Simulation summary

Ni3Mo5Cl24 in P-31m / r2SCAN+U+rVV10 / density ρ 3.20 g cm⁻³ / energy relative to the most stable decomposition products 53 meV/atom
Zr3PtB3 in Cmcm / r2SCAN / atomic volume 13.5 Å^3/atom
YCoNi4 in F-43m / r2SCAN / bulk modulus B 154 GPa
LuCoC in P2_1/c, (110)-oriented surface, no spin / PBEsol / surface energy per unit area 1.81 J/m2